Simulation summary

At the optB88-vdW on rev-vdW-DF2 geometries level, an ordered monolayer of the thiol C11H24OS (R-SH → RS* + ½ H2, R = 11-hydroxyundecyl) on clean TiN(100) (coverage 3.2 molecules nm⁻², 2 per surface cell) (remark: not checked against measurements; noisy by about 0.05 eV) shows a work function of the unfunctionalized surface of 3.19 eV.
At the PBEsol (partly with r²SCAN force constants) + T-matrix and Boltzmann transport level, a vacancy on O's site in alpha-Al2O3 [R-3c] (charge +2, no free-carrier scattering, 1e20 defects/cm³, averaged over directions) (remark: the same calculation in r2SCAN missed its lab check on dopants that give free carriers; the defect's scattering is probably a little low; a lower structure may have been missed; this charge state may not be the stable one) shows a κ_lat at room temperature with boundary scattering (L = 20 nm) of 10.8 W/(m K), a κ_lat at room temperature with boundary scattering (L = 100 nm) of 17.3 W/(m K) and a κ_lat at room temperature with boundary scattering (L = 1000 nm) of 25.3 W/(m K).
According to CCSD(T)//ωB97X-D3(BJ), gaseous CoMe(CO)2 (name: dicarbonyl(methyl)cobalt) (remark: not checked against measurements) has a vertical ionization energy of 8.33 eV, an E(neutral) − E(anion) with both at the neutral equilibrium geometry of 1.05 eV, an adiabatic electron affinity EA_ad of 1.58 eV and a vertical detachment energy (VDE) of the anion of 1.69 eV.
At the transition-state theory with Eckart tunneling on ωB97M-V//ωB97X-D3(BJ) level, the gas-phase silylation Ru(EtCp)(dmpd) + SiH4 → Ru(EtCp)(SiH3) + Hdmpd (Hdmpd: 2,4-dimethyl-1,3-pentadiene, dmpd: 2,4-dimethylpentadienyl) (remark: not checked against measurements; in ωB97M-V at 300 °C it's limited by the products' separation, so only an upper bound) shows a log10 k_HPL at 100 °C (k in cm³/molecule/s) of -35.1, a log10 k_HPL at 200 °C (k in cm³/molecule/s) of -28.7, a log10 k_HPL at 300 °C (k in cm³/molecule/s) of -24.6 and a log10 k_HPL at 400 °C (k in cm³/molecule/s) of -21.6.
According to rev-vdW-DF2, the elementary step CH3C* + * → CH2C* + H* on Ru(0001) (remark: this method missed its lab check) has a barrier height from the adsorbed reactant to the transition state of 0.47 eV.
According to B2GP-PLYP-D3(BJ)//ωB97X-D3(BJ), the gas-phase ion-pair formation e⁻ + SeHI → SeH⁺ + I⁻ + e⁻ (remark: not checked against measurements) has a thermochemical threshold at 0 K of 8.47 eV.
At the r²SCAN+rVV10 level, an I atom (bonded to 3 Mo of the surface) of reacted EtI (split into C2H5 (on Mo) and I (on Mo)) on bare Mo(110) (coverage 0.89 per nm²) (remark: other products may be lower) shows a d_min(I_ads–Mo_surf) of 2.85 Å, a longest I–Mo bond length to the surface of 2.86 Å and a Δz above the uppermost heavy atom of the adsorbate-free surface of 2.3 Å.
According to ωB97M-V/SMD//B3LYP-D4 with no outer waters and a literature proton hydration energy, the aqueous equilibrium [SbCl3(OH)]⁻ + Cl⁻ + H⁺ ⇌ [SbCl4(H2O)]⁻ (remark: not checked against measurements, and ωB97M-V/SMD's mean absolute error on binding constants is 8.1 log units) has a log10 equilibrium constant (25 °C) of 2.4 and a ΔrG⦵(25 °C) of -13.7 kJ/mol.
At the r²SCAN+rVV10 level, dicarbonyl(methylcyclopentadienyl)(nitrosyl)molybdenum adsorbed on β-Si3N4(0001) with 6.0 × 10¹⁴ cm⁻² OH and 6.0 × 10¹⁴ cm⁻² NH (simulation cell cross-section 1.50 nm²) (remark: the slab has a lower form) shows a dipole moment change per cell upon adsorption (positive end outward = positive) of 0.48 e Å, an adsorption-energy ZPE correction of 0.02 eV and an entropy of adsorption in the harmonic approximation at 250 °C and 1 bar of -189 J/(mol K).
At the rev-vdW-DF2 level, atomic I adsorbed on Al/Sc-terminated Al3Sc(111) precovered with 12.1 N per nm² (1.16 nm² cell) (remark: the surface itself rearranges; the layer has a lower arrangement that the search missed; may include a further rebuilding of the surface) shows a ΔΦ (after minus before adsorption) of -0.11 eV and a highest harmonic wavenumber of the adsorbate of 118 cm-1.
At the r²SCAN ΔSCF level, an oxygen self-interstitial in monoclinic InGaZnO4 [P2/m, No. 10] (Ga and Zn ordered in rows, charge -2, atom: Ga with 5 O at 1.87 to 1.98 Å, 1.9 Å from the defect) (remark: such values missed their lab check, which had only other elements) shows a Ga 2p binding energy shift with respect to the pristine bulk of -1.07 eV, a Ga 2p initial-state CLS vs. defect-free bulk of -1.03 eV and a core-hole screening component of the gallium 2p XPS chemical shift vs. the defect-free crystal of -0.04 eV.
At the PBEsol + Landauer transport level, the (5 5 11)_1/(1 1 13)_2 asymmetrical tilt boundary (Σ = 9, [1-10] axis) in f.c.c. iridium (remark: the same calculation in r2SCAN missed its lab check) shows a RA product of 0.559 fΩ m², a 1 − T̄ for electrons incident from the (5 5 11) grain (T̄ = mean transmission probability) of 53.0 %, a 1 − T̄ for electrons incident from the (1 1 13) grain (T̄ = mean transmission probability) of 53.4 % and a Landauer conductance divided by cross-sectional area of 0.9515 ×10¹⁵ S/m².
At the r²SCAN+rVV10//rev-vdW-DF2 level, SiHN(CH3)2(a) → N(CH3)2(a) + SiH(a), CoSi(100), Co/Si termination (remark: the same calculation in rev-vdW-DF2 missed its lab check; the slab's lower magnetic state isn't used) shows a barrier height from the adsorbed reactant to the transition state of 1.03 eV.
At the r²SCAN molecular dynamics level, one impact of a neutral 15 eV Ar atom on pristine W(110) (normal incidence, aimed 0.1 Å from the topmost W atom, impact parameters 0.10 Å to top-layer W and 1.48 Å to W lying 2.1 Å below the top, slab temperature 0 K) (remark: one trajectory, not a mean) shows a total kinetic energy of the atoms remaining at the end of the 169 fs trajectory of 3.02 eV, an end-of-run PE gain (after 169 fs) of 3.96 eV and an energy dissipated by the damping representing the surrounding solid by the end of the 169 fs run of 0.07 eV.
At the HSE06 level, an O vacancy near the interface of m-HfO2(001) on a-SiO2 (d = 1.9 Å from interface 2 into a-SiO2, local coordination 2 × Si) (remark: one site in one model; a metastable level; this method missed its lab check) shows an E_opt(+1→0) above the valence-band top of monoclinic HfO2 of 3.06 eV, a reorganization energy in the final charge state, q = +1 → 0 of 2.01 eV and a ΔQ (+1/0) of 2.9 amu^½ Å.
According to HISS, a Si dangling bond (backed by three Si) near the interface of HfO2/SiO2 on Si(001) (model 2) (interface 4 (lower Si(001) face in contact with SiO2), 0.6 Å into the Si) (remark: one site in one model; the same calculation in HSE06 failed its lab check) has a 0/-1 trap level above the silicon valence band edge of 1.17 eV.
At the RPBE//r²SCAN+rVV10 level, the reaction SiH4(g) → SiH3* + H* (dissociative adsorption) at two neighbouring atoms of a step's edge (bare C and bare C) on otherwise H-covered 4H-SiC(0001) with bilayer steps (2.62 nm² cell) (remark: not checked against measurements) shows a pre-reaction adsorption energy, negative when bound of 0.11 eV and an energy of reaction, from isolated reactants to product of -3.08 eV.
At the optB88-vdW//rev-vdW-DF2 level, the reaction Co(acac)2(g) + 2 SiH3CH3(g) → CoSi2(s) + 4 C2H2(g) + 4 CO(g) + 9 H2(g) (acac: acetylacetonate) (remark: this method missed its lab check, putting depositions too far uphill) shows a ΔE_elec of reaction of 15.33 eV, a reaction free energy at 200 °C with each gas at 1 bar of 4.26 eV, a reaction free energy at 300 °C with each gas at 1 bar of 2.36 eV and a reaction free energy at 400 °C with each gas at 1 bar of 0.43 eV.
According to PBEsol on HSE06 geometries, a vacancy of Ga next to a vacancy of N in wurtzite GaN [P63mc] (charge +1, spin 1/2, about C1 symmetry, nucleus: Ga with 4 N at 1.92 to 1.95 Å, 1.92 Å from the atom with the most spin) has a CQ(⁶⁹Ga) of -12.8 MHz and an integrated spin magnetization in the atom's Voronoi volume of -0.001 electrons.
According to r2SCAN, an O atom (bonded to 1 In and 2 Ga; 1.82 Å from the defect) at interstitial H (charge -1; as a hydroxyl; nearest metals Ga at 2.5 Å, Ga at 2.6 Å, Zn at 2.6 Å, In at 2.8 Å and Ga at 2.8 Å) in amorphous In-Ga-Zn-O (In:Ga:Zn = 1:2:1) (remark: such values missed their lab check; a learned potential made the glass; it may ionize in a larger cell; metals trap two of the electrons, and in HSE06 such forms are almost never as stable as charge +1) has a C_Q (e²qQ/h) of ¹⁷O of 4.00 MHz and an EFG asymmetry parameter η of 0.54.
At the scalar-relativistic ωB97M-V level, a free pair of neutral neon and thallium atoms (state: lowest found, energy reference: free atoms) (remark: not checked against measurements) shows a pair interaction energy at an interatomic distance of 0.25 Å of 7794.9 eV, a pair interaction energy at an interatomic distance of 0.3 Å of 5010.9 eV, a pair interaction energy at an interatomic distance of 0.35 Å of 3382.8 eV, a pair interaction energy at an interatomic distance of 0.4 Å of 2374.5 eV, a pair interaction energy at an interatomic distance of 0.45 Å of 1709.5 eV and a pair interaction energy at an interatomic distance of 0.5 Å of 1250.9 eV.
According to B3LYP-D4/C-PCM with no outer waters, aqueous [Pd(NH3)2(H2O)2]²⁺ (square planar, singlet) has a highest harmonic vibrational frequency of 3783 cm-1.
At the PBEsol on rescaled r²SCAN geometries (VASP) level, Se substituting for Si at an extrinsic stacking fault (ESF) on (111) in cubic Si [Fd-3m, No. 227] (net charge 0 e) (remark: not checked against measurements) shows a ΔE_seg (site adjacent to the fault plane, nearest position, negative = segregation favored) of -0.058 eV and an E_seg at the most stable site near the fault, negative for binding of -0.089 eV.
According to r²SCAN+rVV10 with HSE06 band edges, arsenic substituting for molybdenum in 2H-MoS2 (remark: this method missed its lab check) has a charge-state transition level (0/−) referenced to the VBM of 0.38 eV and a charge-state transition level (0/−) under the CBM of 1.10 eV.